| formula | system | theory | remark | O 1s binding energy shift in the initial-state approximation, relative to the O mean in the pristine film [eV] | initial-state ΔBE(O 1s) vs. the same atom without the defect [eV] |
|---|---|---|---|---|---|
| amorphous In-Ga-Zn oxide (In:Ga:Zn = 1:1:4) | O atom (bonded to 1 In, 1 Ga and 2 Zn; 3.04 Å from the defect) at an O vacancy holding one H (charge -1; as H on metal; the missing O was bonded to 1 In and 3 Zn; nearest metals Zn at 1.6 Å, Zn at 1.8 Å, In at 2.0 Å, Zn at 2.1 Å and Zn at 3.5 Å) | r2SCAN | not checked against measurements; a learned potential made the glass; it may ionize in a larger cell; metals trap two of the electrons, and in HSE06 such forms are almost never as stable as charge +1; without the cell's charged background, about 0.2 eV higher per unit of positive charge; with the core hole its sign may differ | -0.14 | -0.08 |